Calculated properties

Compound; Symmetry; Case; Functional; Remark; Result
cubic Y2O3; Ia-3; F on O's site next to N on O's site, charge +1, spin 1/2, about C1 symmetry, nucleus: O with 4 Y at 2.25 to 2.36 Å, 2.99 Å from the atom with the most spin; r²SCAN on HSE06 geometries; in a test radical the isotropic part was over 25% off the all-electron value; "isotropic ¹⁷O hyperfine coupling a -3.62 MHz; axial ¹⁷O hyperfine coupling b (A∥ = a + 2b) -2.97 MHz"
baddeleyite-type HfO2; -; Al_Hf-Ta_Hf complex, charge +1, spin 1/2, about C1 symmetry, nucleus: O with 3 Hf at 2.03 to 2.16 Å, 2.94 Å from the atom with the most spin; hybrid DFT (HSE06); a lower, rearranged state exists; "isotropic ¹⁷O hyperfine coupling a -3.51 MHz; axial ¹⁷O hyperfine coupling b (A∥ = a + 2b) -3.99 MHz; quadrupole coupling eQVzz/h of ¹⁷O -0.97 MHz; field-gradient asymmetry η 0.58; net spin on the atom (in its Voronoi cell) 0.021 electrons; net s spin on the atom (in its PAW sphere) 0.001 electrons"
alpha-Al2O3; R-3c; Y_Al-O_i complex, charge +2, spin 1, about C1 symmetry, nucleus: O with 1 O at 1.38 Å, 1 Al at 1.81 Å and 1 Y at 2.37 Å, part of the defect, 3.97 Å from the atom with the most spin; DD-PBE0 on HSE06 geometries; -; "isotropic ¹⁷O hyperfine coupling a -67.2 MHz; axial ¹⁷O hyperfine coupling b (A∥ = a + 2b) -24.8 MHz; quadrupole coupling eQVzz/h of ¹⁷O -17.4 MHz; net spin on the atom (in its Voronoi cell) 0.273 electrons"
rutile TiO2; P42/mnm; Ru_Ti, charge +2, spin 1, about C2 symmetry, nucleus: O with 2 Ti at 1.93 Å and 1 Ru at 2.07 Å, 2.07 Å from the atom with the most spin; DD-PBE0 on HSE06 geometries; -; "isotropic ¹⁷O hyperfine coupling a 0.50 MHz; axial ¹⁷O hyperfine coupling b (A∥ = a + 2b) -1.37 MHz; quadrupole coupling eQVzz/h of ¹⁷O -3.59 MHz; net spin on the atom (in its Voronoi cell) 0.017 electrons"
HfZrO4; Pc; Y_Hf, polar orthorhombic phase, Hf and Zr in alternate (001) planes, charge +1, spin 1, about C1 symmetry, nucleus: O with 2 Zr at 2.11 to 2.16 Å, 1 O at 2.29 Å and 1 Y at 2.35 Å, 4.38 Å from the atom with the most spin; hybrid DFT (HSE06); "a lower, rearranged state exists; the defect's images may have set the spin's place"; "isotropic ¹⁷O hyperfine coupling a -28.1 MHz; axial ¹⁷O hyperfine coupling b (A∥ = a + 2b) -43.1 MHz; quadrupole coupling eQVzz/h of ¹⁷O -9.09 MHz; field-gradient asymmetry η 0.11; net spin on the atom (in its Voronoi cell) 0.548 electrons; net s spin on the atom (in its PAW sphere) 0.011 electrons"
m-ZrO2; -; Nb_Zr-Sr_Zr complex, charge -2, spin 1/2, about C1 symmetry, nucleus: O with 1 Nb at 1.94 Å, 1 Zr at 1.99 Å and 1 Sr at 2.29 Å, 1.94 Å from the atom with the most spin; PBEsol on HSE06 geometries; -; "isotropic ¹⁷O hyperfine coupling a 1.63 MHz; axial ¹⁷O hyperfine coupling b (A∥ = a + 2b) -1.59 MHz; quadrupole coupling eQVzz/h of ¹⁷O 2.22 MHz; net spin on the atom (in its Voronoi cell) 0.010 electrons"
beta-Ga2O3; -; F_O-Fe_Ga complex, charge +1, spin 5/2, on the O site with 3 Ga at a mean 1.91 Å and the Ga site with 6 O at a mean 2.00 Å, about C1 symmetry, nucleus: O with 3 Ga at 1.89 to 2.05 Å and 1 Fe at 2.10 Å, 2.1 Å from the atom with the most spin; DD-PBE0 on HSE06 geometries; -; "isotropic ¹⁷O hyperfine coupling a -9.25 MHz; axial ¹⁷O hyperfine coupling b (A∥ = a + 2b) -2.42 MHz; quadrupole coupling eQVzz/h of ¹⁷O -2.47 MHz; net spin on the atom (in its Voronoi cell) 0.074 electrons"
alpha-quartz SiO2; P3221; Cd_Si, charge -1, spin 1/2, about C1 symmetry, nucleus: O with 2 Si at 1.60 to 1.62 Å, 2.55 Å from the atom with the most spin; PBEsol on HSE06 geometries; -; "isotropic ¹⁷O hyperfine coupling a -0.98 MHz; axial ¹⁷O hyperfine coupling b (A∥ = a + 2b) -10.7 MHz; quadrupole coupling eQVzz/h of ¹⁷O -4.93 MHz; net spin on the atom (in its Voronoi cell) 0.062 electrons"
MgO; -; N_O-Ti_Mg complex, charge -1, spin 1, about C2 symmetry, nucleus: O with 5 Mg at 2.05 to 2.11 Å and 1 Ti at 2.20 Å, 2.2 Å from the atom with the most spin; DD-PBE0 on HSE06 geometries; -; "isotropic ¹⁷O hyperfine coupling a 0.45 MHz; axial ¹⁷O hyperfine coupling b (A∥ = a + 2b) -1.55 MHz; quadrupole coupling eQVzz/h of ¹⁷O -0.51 MHz; net spin on the atom (in its Voronoi cell) 0.032 electrons"
HfSiO4; I41/amd; P on Si's site next to P on Si's site, charge -1, spin 1/2, about C1 symmetry, nucleus: O with 1 P at 1.74 Å and 2 Hf at 2.15 to 2.24 Å, 1.74 Å from the atom with the most spin; DD-PBE0 on HSE06 geometries; this charge is never the stable one; "isotropic ¹⁷O hyperfine coupling a -76.4 MHz; axial ¹⁷O hyperfine coupling b (A∥ = a + 2b) -10.2 MHz; quadrupole coupling eQVzz/h of ¹⁷O -5.78 MHz; net spin on the atom (in its Voronoi cell) 0.074 electrons"